First-principles data

At the r2SCAN+rVV10//rev-vdW-DF2 level, the H-transfer step from adsorbed CHCHCHCO to the Rh(111) surface, CHCHCHCO* → CCHCHCO* + H* (remark: the same calculation in rev-vdW-DF2 missed its lab check; the slab's lower magnetic state isn't used) shows an activation barrier relative to the adsorbed reactant of 0.28 eV.